Relaxed structures from a DFT study of Cr on Al's site at the threading mixed (a+c) dislocation in AlN (P63mc)

They can include metastable forms and reference structures, such as a clean host or a free molecule. Learned potentials proposed many of the starting structures, and made any amorphous part.

The defect in the dipole's cell (Al335CrN336, charge +1, net moment 2 μB), relaxed in r2SCAN:
672
Lattice="18.421 -18.8895 1.8583 18.7425 18.8895 -2.6399 0 0 9.9566" pbc="T T T"
N 22.89 11.657 -1.55
N 16.7 11.754 -1.485
Al 27.49 7.244 -1.375
N 19.825 11.703 -1.437
N 15.28 14.524 -1.391
Al 25.94 9.855 -1.259
N 18.451 14.428 -1.267
N 21.545 14.379 -1.293
Al 13.501 9.946 -1.153
Al 24.436 7.21 -1.069
Al 26.075 4.583 -1.026
Al 15.113 7.207 -1.002
Al 16.653 9.928 -0.95
Al 22.874 9.874 -1
Al 24.459 12.52 -1.021
Al 15.134 12.667 -0.952
N 20.37 17.101 -0.993
N 17.28 17.164 -0.995
Al 18.26 7.219 -0.888
Al 21.368 7.205 -0.91
Al 19.785 9.9 -0.898
Al 27.874 2.04 -0.777
Al 16.836 4.517 -0.798
Al 19.959 4.521 -0.768
Al 23.039 4.523 -0.836
Al 18.295 12.606 -0.81
Al 21.401 12.572 -0.832
Al 34.468 0.985 -0.677
Al 31.366 1.284 -0.721
Al 24.834 1.853 -0.667
Al 29.566 -0.487 -0.559
Al 18.679 1.821 -0.576
Al 21.762 1.821 -0.597
Al 16.94 15.34 -0.626
Al 20.057 15.285 -0.593
Al 23.586 -0.879 -0.377
Al 26.654 -0.802 -0.391
Al 18.889 18.011 -0.295
N 31.881 4.673 -0.212
Al 25.459 -3.566 -0.103
Al 9.434 0.453 -0.078
Al 33.443 3.7 -0.086
N 30.399 -4.272 -0.021
Al 6.543 0.774 0.046
N 7.095 4.416 -0.018
Al 28.651 -3.47 0.114
Al 3.483 0.864 0.05
Al 27.194 -6.247 0.19
Al 13.179 -3.683 0.24
N 8.841 7.104 0.304
Al 5.431 3.536 0.382
N 29.035 4.611 0.413
Al 30.362 -6.126 0.547
N 10.376 4.272 0.479
N 27.464 7.232 0.507
N 10.413 9.925 0.461
N 8.716 -4.669 0.636
Al 8.62 3.433 0.598
N 25.907 9.871 0.626
Al 11.77 -6.372 0.72
Al 7.201 6.208 0.7
N 11.969 7.121 0.654
N 7.172 -7.28 0.796
Al 30.585 3.769 0.836
N 24.423 7.207 0.818
N 13.523 9.953 0.764
N 32.607 -1.561 0.866
N 26.07 4.554 0.856
N 15.128 7.197 0.911
N 22.854 9.887 0.892
N 24.413 12.555 0.866
Al 10.258 -9.016 0.997
Al 10.271 -3.878 1.006
N 13.68 4.412 0.964
Al 10.367 6.126 1.043
Al 29.04 6.385 0.952
N 18.271 7.213 1.016
N 21.369 7.202 0.986
N 16.663 9.933 0.958
N 19.779 9.908 1.001
N 15.152 12.686 0.958
Al 32.205 -3.401 1.067
N 27.914 1.956 1.106
N 16.857 4.497 1.11
N 19.977 4.508 1.133
N 23.051 4.508 1.057
Al 27.48 9 1.063
N 18.282 12.626 1.093
N 21.37 12.597 1.064
Al 8.744 -6.416 1.21
N 5.814 -4.578 1.162
N 34.46 1.048 1.231
N 31.352 1.474 1.174
N 24.862 1.825 1.23
Al 11.942 8.975 1.197
N 29.552 -0.546 1.31
N 12.5 1.609 1.328
N 15.606 1.762 1.316
N 18.702 1.802 1.327
N 21.788 1.803 1.303
Al 25.989 6.345 1.33
N 20.008 15.32 1.308
N 16.902 15.365 1.278
Al 27.633 3.748 1.433
Al 13.559 6.259 1.418
Al 24.41 8.984 1.379
Al 13.521 11.787 1.356
N 7.785 -1.972 1.494
N 20.529 -0.907 1.537
N 23.611 -0.9 1.523
N 26.67 -0.838 1.504
Al 12.164 3.438 1.541
Al 15.078 9.026 1.456
Al 22.907 11.652 1.538
N 4.712 -1.838 1.594
N 11.312 -1.338 1.631
N 14.351 -0.998 1.638
N 17.442 -0.919 1.573
Al 34.248 -0.792 1.573
Al 16.716 6.317 1.596
Al 19.84 6.314 1.635
Al 22.93 6.308 1.551
Al 18.221 9.017 1.578
Al 21.332 8.992 1.553
Al 16.689 11.733 1.584
Al 19.824 11.69 1.642
N 18.841 18.051 1.603
N 22.322 -14.388 1.706
N 19.208 -14.337 1.722
Al 7.377 -3.753 1.726
N 22.353 -3.618 1.74
Al 31.309 -0.492 1.711
Al 15.323 3.583 1.718
Al 24.616 3.635 1.651
Al 15.257 14.467 1.67
N 19.251 -3.614 1.761
N 25.486 -3.593 1.805
N 9.409 0.484 1.785
Al 18.451 3.615 1.777
Al 21.549 3.613 1.756
N 33.399 3.796 1.785
Al 18.434 14.395 1.806
Al 21.534 14.356 1.79
Al 18.823 -17.981 1.927
N 16.159 -14.263 1.886
N 20.938 -11.684 1.873
N 24.085 -11.734 1.931
N 22.557 -9.017 1.939
N 20.948 -6.315 1.882
N 24.074 -6.32 1.921
N 16.178 -3.635 1.871
N 6.55 0.815 1.937
N 3.498 0.894 1.949
Al 23.363 0.917 1.943
Al 26.447 0.991 1.877
Al 29.496 1.313 1.882
N 17.843 -11.64 1.979
N 19.439 -8.988 1.965
N 17.85 -6.307 1.97
Al 4.384 -3.648 1.971
N 28.67 -3.477 2.008
Al 14.127 0.833 2.011
Al 17.197 0.898 1.994
Al 20.279 0.907 1.978
Al 33.022 2.022 2.017
N 16.351 -8.977 2.143
N 25.701 -9.024 2.06
N 27.223 -6.259 2.1
N 13.154 -3.762 2.107
Al 17.272 17.12 2.078
Al 20.351 17.07 2.083
Al 20.735 -15.299 2.206
N 14.783 -6.342 2.196
Al 19.02 -1.801 2.214
Al 22.104 -1.801 2.189
Al 25.193 -1.766 2.199
Al 28.28 -1.644 2.185
Al 11.169 0.521 2.174
Al 17.673 -15.26 2.29
N 14.777 -11.606 2.271
Al 15.948 -1.824 2.287
Al 9.476 -1.48 2.328
Al 6.333 -1.021 2.271
Al 3.23 -0.927 2.322
N 5.452 3.571 2.29
Al 22.481 -12.616 2.423
Al 20.821 -4.505 2.383
Al 23.941 -4.498 2.406
Al 12.896 -1.971 2.397
Al 19.384 -12.578 2.453
Al 20.992 -9.899 2.516
N 13.274 -8.976 2.47
Al 19.413 -7.195 2.532
Al 22.514 -7.21 2.5
N 30.41 -6.124 2.47
Al 17.746 -4.503 2.46
N 8.633 3.436 2.488
Al 17.912 -9.872 2.628
Al 24.112 -9.929 2.558
Al 25.653 -7.195 2.605
N 11.72 -6.349 2.599
Al 27.117 -4.416 2.551
Al 8.185 1.593 2.644
Al 5.103 1.741 2.648
Al 2.017 1.8 2.647
N 30.462 3.69 2.615
N 7.229 6.227 2.609
Al 16.334 -12.527 2.658
N 11.736 -11.603 2.711
Al 16.352 -7.197 2.704
Al 14.721 -4.55 2.661
Al 27.252 -9.944 2.752
N 10.145 -3.669 2.777
N 28.981 6.337 2.833
Al 14.851 -9.846 2.901
N 10.212 -9.003 2.878
Al 28.804 -7.117 2.864
Al 31.985 4.63 2.862
N 27.434 8.968 2.947
Al 13.302 -7.207 3.025
N 32.162 -3.405 2.952
Al 7.101 4.376 3.044
N 10.423 6.128 2.965
Al 13.309 -12.465 3.089
N 8.69 -6.369 3.089
Al 11.705 -4.557 3.111
Al 30.433 -4.295 3.064
N 11.977 8.966 3.113
N 25.938 6.311 3.216
Al 11.795 -9.85 3.296
N 27.546 3.681 3.3
N 13.587 6.245 3.328
N 24.374 8.966 3.268
N 13.546 11.798 3.273
N 12.144 3.45 3.433
N 22.893 6.283 3.446
Al 8.813 7.09 3.364
N 15.096 9.025 3.367
N 21.313 8.985 3.449
N 22.89 11.657 3.428
Al 10.265 -7.25 3.463
N 34.215 -0.76 3.463
N 24.558 3.594 3.544
Al 29.132 4.592 3.537
N 16.712 6.304 3.502
N 19.817 6.298 3.536
N 18.219 9.017 3.481
Al 10.386 9.914 3.523
N 19.825 11.703 3.541
N 16.701 11.753 3.493
N 7.279 -3.67 3.592
N 31.3 -0.479 3.579
N 15.302 3.562 3.625
Al 10.424 4.299 3.566
Al 27.5 7.225 3.601
N 15.284 14.521 3.587
N 18.42 3.59 3.681
N 21.505 3.582 3.656
Al 11.952 7.128 3.714
Al 25.942 9.85 3.719
N 18.452 14.428 3.711
N 21.545 14.379 3.685
N 18.831 -17.945 3.829
Al 8.833 -4.629 3.753
N 23.316 0.878 3.843
N 26.402 0.946 3.778
N 29.456 1.275 3.751
Al 13.501 9.946 3.825
Al 7.22 -7.263 3.894
N 4.317 -3.603 3.863
Al 32.621 -1.635 3.927
N 14.1 0.798 3.907
N 17.162 0.864 3.893
N 20.237 0.873 3.879
N 33.011 2.051 3.891
Al 24.437 7.209 3.909
N 11.15 0.551 4.049
Al 13.657 4.454 4.025
Al 26.069 4.582 3.954
Al 15.113 7.207 3.976
Al 16.654 9.927 4.028
Al 22.875 9.874 3.978
Al 24.459 12.518 3.957
Al 15.135 12.665 4.027
N 20.37 17.101 3.985
N 17.279 17.165 3.983
N 20.747 -15.271 4.108
N 18.98 -1.836 4.113
N 22.068 -1.834 4.09
N 25.164 -1.805 4.101
N 28.25 -1.699 4.082
Al 23.035 4.523 4.142
Al 18.259 7.218 4.091
Al 21.367 7.205 4.069
Al 19.785 9.9 4.08
Al 21.402 12.571 4.146
N 17.669 -15.225 4.182
N 15.907 -1.864 4.183
N 9.419 -1.379 4.23
N 6.274 -0.968 4.174
N 3.173 -0.882 4.222
Al 31.324 1.334 4.204
Al 27.853 2.024 4.206
Al 16.835 4.517 4.18
Al 19.957 4.521 4.211
Al 18.295 12.606 4.169
N 19.379 -12.559 4.348
N 22.491 -12.594 4.326
Al 5.828 -4.601 4.259
N 20.792 -4.528 4.284
N 23.927 -4.52 4.313
N 12.877 -2.025 4.277
Al 34.465 0.978 4.304
Al 24.826 1.851 4.309
N 20.985 -9.892 4.415
N 19.387 -7.205 4.428
N 22.505 -7.217 4.404
N 17.703 -4.532 4.354
Al 29.573 -0.506 4.4
Al 12.501 1.674 4.398
Al 15.589 1.792 4.39
Al 18.677 1.82 4.403
Al 21.76 1.821 4.381
Al 16.94 15.339 4.352
Al 20.058 15.285 4.385
N 16.313 -12.505 4.54
N 17.888 -9.867 4.52
N 24.123 -9.923 4.466
N 25.664 -7.206 4.518
N 14.66 -4.588 4.545
N 27.121 -4.448 4.468
N 8.132 1.656 4.535
N 1.969 1.841 4.548
N 5.058 1.787 4.548
Al 17.353 -17.035 4.558
N 16.308 -7.213 4.592
Al 7.733 -2.045 4.592
Al 17.423 -0.894 4.65
Al 20.505 -0.889 4.614
Al 23.585 -0.88 4.601
Al 26.653 -0.807 4.585
N 27.281 -9.951 4.669
Al 4.684 -1.871 4.671
Al 11.284 -1.215 4.725
Al 14.337 -0.955 4.713
N 31.914 4.673 4.726
Al 18.888 18.01 4.684
Al 19.253 -14.37 4.804
Al 22.348 -14.417 4.78
N 14.811 -9.857 4.786
N 28.839 -7.129 4.783
Al 19.236 -3.595 4.839
Al 22.33 -3.6 4.814
N 13.244 -7.238 4.909
Al 25.458 -3.569 4.874
Al 9.434 0.453 4.9
Al 33.454 3.705 4.866
Al 16.23 -14.3 4.978
N 13.268 -12.491 4.959
Al 20.957 -11.696 4.952
Al 24.082 -11.747 5
Al 19.452 -8.984 5.047
Al 22.552 -9.015 5.013
Al 20.939 -6.302 4.96
Al 24.054 -6.306 4.994
N 11.621 -4.638 4.98
N 30.401 -4.272 4.96
Al 16.176 -3.607 4.955
Al 6.543 0.774 5.025
Al 3.484 0.863 5.029
N 7.096 4.416 4.96
Al 17.886 -11.651 5.067
Al 25.681 -9.026 5.128
Al 17.856 -6.291 5.053
Al 28.647 -3.472 5.088
N 11.748 -9.884 5.177
Al 16.382 -8.97 5.234
Al 27.193 -6.249 5.169
Al 13.179 -3.684 5.219
N 10.207 -7.285 5.343
Al 14.804 -6.319 5.29
N 8.841 7.104 5.282
Al 14.844 -11.617 5.368
Al 5.433 3.536 5.361
N 29.086 4.551 5.415
N 10.413 9.924 5.439
Al 30.362 -6.128 5.525
N 10.376 4.272 5.458
N 27.474 7.216 5.48
Al 13.318 -8.982 5.565
N 8.715 -4.671 5.614
Al 8.621 3.434 5.577
N 11.969 7.121 5.632
N 25.911 9.866 5.604
Al 11.77 -6.375 5.699
Al 7.201 6.208 5.678
N 13.524 9.953 5.742
Al 11.798 -11.623 5.812
N 7.173 -7.283 5.775
N 32.611 -1.565 5.838
Al 30.679 3.705 5.775
N 26.072 4.553 5.836
N 24.427 7.205 5.796
N 24.414 12.553 5.844
N 13.68 4.412 5.942
Al 29.054 6.354 5.907
N 15.129 7.197 5.89
N 16.663 9.933 5.936
N 22.855 9.886 5.87
N 15.151 12.687 5.937
Al 10.26 -9.023 5.976
Al 10.271 -3.881 5.984
Al 32.201 -3.415 6.032
N 23.051 4.508 6.036
Al 10.367 6.126 6.021
N 18.271 7.213 5.995
N 21.37 7.202 5.965
Al 27.485 8.988 6.036
N 19.78 9.908 5.98
N 21.371 12.597 6.043
N 5.814 -4.579 6.14
N 31.256 1.666 6.102
N 27.897 1.939 6.094
N 16.857 4.497 6.089
N 19.977 4.508 6.111
N 18.282 12.627 6.071
Al 8.744 -6.419 6.188
N 34.44 1.042 6.215
N 24.856 1.824 6.208
Al 11.943 8.975 6.175
N 29.562 -0.563 6.281
N 12.499 1.609 6.307
N 15.606 1.762 6.294
N 18.702 1.802 6.305
N 21.786 1.804 6.281
Al 25.994 6.343 6.308
Al 13.521 11.786 6.334
N 20.007 15.321 6.286
N 16.9 15.366 6.256
Al 27.637 3.738 6.392
Al 13.559 6.259 6.396
Al 15.079 9.026 6.435
Al 24.412 8.983 6.357
N 17.306 -16.998 6.458
N 7.785 -1.972 6.472
N 20.529 -0.907 6.516
N 23.611 -0.9 6.501
N 26.671 -0.84 6.483
Al 12.164 3.438 6.519
Al 22.932 6.308 6.529
Al 21.332 8.992 6.531
Al 22.908 11.651 6.516
N 4.712 -1.838 6.573
N 11.312 -1.337 6.609
N 14.351 -0.998 6.616
N 17.441 -0.919 6.551
Al 34.247 -0.797 6.557
Al 24.616 3.635 6.628
Al 16.716 6.317 6.575
Al 19.84 6.314 6.614
Al 18.221 9.017 6.556
Al 16.689 11.734 6.562
Al 19.824 11.69 6.62
Al 15.254 14.468 6.647
N 18.84 18.052 6.581
N 22.325 -14.388 6.684
N 19.214 -14.337 6.699
Al 7.378 -3.754 6.704
N 19.251 -3.613 6.739
N 22.353 -3.618 6.719
Al 31.3 -0.57 6.702
Al 15.323 3.583 6.697
Al 21.549 3.614 6.735
N 33.436 3.785 6.747
N 16.178 -3.635 6.849
N 25.486 -3.594 6.783
N 9.408 0.484 6.764
Al 29.466 1.255 6.826
Al 18.451 3.615 6.756
Al 18.433 14.396 6.784
Al 21.534 14.356 6.768
Al 18.824 -17.984 6.906
N 16.176 -14.262 6.86
N 20.94 -11.684 6.852
N 24.085 -11.734 6.909
N 19.44 -8.988 6.944
N 22.557 -9.017 6.917
N 17.85 -6.306 6.948
N 20.948 -6.315 6.861
N 24.074 -6.32 6.9
Al 4.385 -3.648 6.949
N 6.55 0.814 6.915
N 3.497 0.894 6.927
Al 23.359 0.917 6.921
Al 26.434 0.986 6.859
N 17.848 -11.639 6.958
N 25.702 -9.024 7.038
N 28.668 -3.478 6.986
Al 14.127 0.833 6.989
Al 17.196 0.898 6.972
Al 20.278 0.907 6.957
Al 33.001 2.027 6.98
N 16.352 -8.976 7.122
N 27.223 -6.26 7.079
N 13.154 -3.762 7.086
Al 17.273 17.12 7.059
Al 20.35 17.071 7.062
Al 20.738 -15.299 7.184
N 14.783 -6.343 7.174
Al 19.02 -1.801 7.192
Al 22.104 -1.801 7.167
Al 25.192 -1.769 7.176
Al 28.273 -1.652 7.165
Al 6.333 -1.021 7.25
Al 11.169 0.521 7.152
Al 17.68 -15.26 7.264
N 14.785 -11.605 7.252
Al 15.947 -1.824 7.265
Al 9.476 -1.481 7.306
Al 3.23 -0.928 7.3
N 5.453 3.57 7.268
Al 19.386 -12.578 7.43
Al 22.482 -12.617 7.401
N 13.275 -8.978 7.448
N 30.41 -6.125 7.448
Al 17.746 -4.503 7.438
Al 20.821 -4.505 7.362
Al 23.94 -4.499 7.384
Al 12.896 -1.971 7.375
Al 20.993 -9.899 7.494
Al 24.112 -9.929 7.536
Al 19.413 -7.195 7.51
Al 22.514 -7.21 7.478
Al 27.116 -4.418 7.53
N 8.633 3.436 7.466
Al 16.339 -12.528 7.629
Al 17.913 -9.872 7.606
Al 25.653 -7.196 7.583
N 11.72 -6.35 7.578
Al 14.721 -4.55 7.639
Al 8.185 1.593 7.622
Al 5.102 1.741 7.626
Al 2.015 1.8 7.625
N 30.536 3.886 7.612
N 7.229 6.227 7.588
N 11.748 -11.613 7.692
Al 27.253 -9.944 7.731
Al 16.352 -7.197 7.681
Al 28.804 -7.117 7.843
N 10.145 -3.67 7.755
N 28.966 6.372 7.791
Al 14.852 -9.848 7.875
N 10.216 -9.008 7.857
N 32.159 -3.405 7.921
Cr 32.047 4.65 7.872
N 10.423 6.128 7.944
N 27.431 8.978 7.922
Al 13.319 -12.495 8.034
Al 13.302 -7.208 8.003
Al 30.433 -4.297 8.042
Al 7.102 4.376 8.023
N 8.691 -6.371 8.067
Al 11.705 -4.558 8.089
N 11.977 8.966 8.092
N 25.94 6.313 8.196
N 24.375 8.966 8.246
Al 11.798 -9.859 8.27
N 27.563 3.69 8.259
N 13.587 6.245 8.307
Al 8.813 7.09 8.342
N 15.096 9.025 8.346
N 13.545 11.799 8.251
Al 10.266 -7.253 8.441
N 34.213 -0.759 8.445
N 12.144 3.45 8.411
N 22.894 6.282 8.424
N 21.313 8.985 8.428
N 31.302 -0.49 8.545
N 24.566 3.594 8.521
Al 10.425 4.299 8.544
Al 29.086 4.673 8.524
N 16.713 6.304 8.48
N 19.818 6.298 8.514
N 18.219 9.018 8.46
Al 10.386 9.915 8.501
N 7.279 -3.671 8.57
N 15.303 3.563 8.603
N 21.508 3.582 8.634
Al 8.833 -4.63 8.731
N 29.507 1.327 8.714
N 18.421 3.59 8.66
Al 11.952 7.128 8.692
N 18.826 -17.946 8.808
N 4.318 -3.604 8.841
N 23.322 0.88 8.822
N 26.419 0.955 8.758
Al 7.222 -7.267 8.871
Al 32.628 -1.643 8.921
N 14.1 0.798 8.885
N 17.162 0.865 8.871
N 20.239 0.873 8.858
N 32.999 2.061 8.858
N 11.15 0.552 9.027
Al 13.658 4.454 9.003
N 20.75 -15.272 9.086
N 18.98 -1.835 9.091
N 22.069 -1.833 9.068
N 25.166 -1.801 9.078
N 28.253 -1.682 9.054
N 17.677 -15.227 9.159
Al 5.828 -4.602 9.237
N 15.907 -1.863 9.161
N 9.419 -1.38 9.208
N 6.274 -0.968 9.152
N 3.173 -0.882 9.2
N 19.381 -12.56 9.326
N 22.492 -12.594 9.304
N 17.704 -4.532 9.332
N 20.793 -4.527 9.262
N 23.928 -4.518 9.292
N 12.877 -2.025 9.255
N 20.986 -9.892 9.394
N 24.123 -9.922 9.444
N 19.388 -7.204 9.406
N 22.506 -7.216 9.382
N 27.123 -4.443 9.446
Al 12.501 1.674 9.377
Al 15.589 1.793 9.368
Al 17.348 -17.034 9.535
N 16.317 -12.504 9.517
N 17.888 -9.866 9.498
N 25.665 -7.204 9.496
N 14.66 -4.586 9.523
N 8.132 1.655 9.513
N 1.968 1.842 9.525
N 5.058 1.787 9.525
N 27.281 -9.951 9.647
N 16.309 -7.211 9.57
Al 7.734 -2.046 9.57
Al 4.685 -1.872 9.65
Al 17.424 -0.894 9.628
Al 20.505 -0.889 9.593
Al 11.284 -1.215 9.703
Al 14.337 -0.954 9.691
Al 19.258 -14.37 9.783
Al 22.349 -14.417 9.759
N 14.812 -9.853 9.762
N 28.839 -7.129 9.762
Al 19.237 -3.595 9.818
Al 22.331 -3.6 9.793
N 13.267 -12.471 9.936
Al 20.958 -11.696 9.93
N 13.245 -7.236 9.887
Al 20.94 -6.301 9.939
Al 16.177 -3.606 9.934
Al 16.251 -14.296 9.961
Al 24.082 -11.746 9.978
Al 17.891 -11.649 10.044
Al 19.453 -8.983 10.025
Al 22.553 -9.014 9.992
Al 17.857 -6.29 10.032
Al 24.055 -6.305 9.973
N 11.621 -4.636 9.958
Al 25.682 -9.025 10.106
N 11.75 -9.875 10.153
Al 16.384 -8.966 10.211
Al 14.865 -11.603 10.348
N 10.208 -7.281 10.321
Al 14.805 -6.317 10.269
Al 13.32 -8.977 10.544
Al 11.779 -11.604 10.795
N 17.305 -16.993 11.431
